Calculations on the ligand-exchange pathway from Rh(CH2CHCH2)(CO)2 + Ga(CH3)3 to Rh(CH3)(CO)2 + Ga(CH2CHCH2)(CH3)2 in the gas phase with ωB97X-D3(BJ) yield a d(Rh-C) for the reacting bond of reactant 1 of 2.17 angstrom, a first-reactant Mayer bond order for the Rh–C bond that undergoes reaction of 1.51, a q_Hirshfeld(Rh) in the first reactant of 0.16 e, a r(Ga-C) for the reacting bond of reactant 2 of 1.97 angstrom, a MBO of the reacting Ga–C bond in reactant 2 of 1.03 and a Hirshfeld charge on Ga in the second reactant of 0.52 e. Calculations on the transition state of the gas-phase protolysis Rh(MeCp)(chd) + CH3SH → Rh(CH3S)(chd) + MeCpH (singlet path; MeCpH: 1-methylcyclopentadiene, chd: 1,3-cyclohexadiene) with ωB97X-D3(BJ) yield a d(Rh–C) of the breaking bond of 2.35 angstrom, a Mayer bond order of the breaking Rh–C bond of 0.70, a d(H–S) of the breaking bond of 1.66 angstrom, a Mayer bond order of the breaking H–S bond of 0.46, a d(Rh–S) of the forming bond of 2.33 angstrom and a Mayer bond order of the developing rhodium–sulfur bond of 0.70.